| Crystal | Symmetry | Case | Theory | Result |
|---|---|---|---|---|
| HfSTe | - | Bi substituting for Te in a sheet, 8.33% Bi | RPBE | density of states within about 0.4 eV of the Fermi energy 0.248 states/eV per atom |
| Ir2PtNiSi4 | Pm | - | r2SCAN | density of states within about 0.4 eV of the Fermi energy 0.220 states/eV per atom |
| beta-brass (CuZn) | - | - | WC | density of states within about 0.4 eV of the Fermi energy 0.244 states/eV per atom |
| TiHfCN | No. 160 | neutral N-on-C antisite, 28-atom supercell | PBEsol | density of states within about 0.4 eV of the Fermi energy 0.299 states/eV per atom |
| WVS2Se2 | No. 156 | - | r²SCAN+D3(BJ) | density of states within about 0.4 eV of the Fermi energy 0.183 states/eV per atom; spin polarization near the Fermi level -43.16 %; maximum atom-resolved spin moment 1.035 Bohr magnetons |
| SnGe6Si | No. 156 | - | GFN1-xTB (tight binding) | density of states within about 0.4 eV of the Fermi energy 0.102 states/eV per atom |
| W3VS8 | P-6m2 | Bi substituting for W (site 2 of 2), 16.7% Bi | PBE+D3(BJ) | density of states within about 0.4 eV of the Fermi energy 0.243 states/eV per atom; spin polarization near the Fermi level -15.63 %; total magnetic moment per cell 1.515 Bohr magnetons; maximum atom-resolved spin moment 0.749 Bohr magnetons |
| Zr2TaWC4 | No. 2 | - | LDA | density of states within about 0.4 eV of the Fermi energy 0.316 states/eV per atom |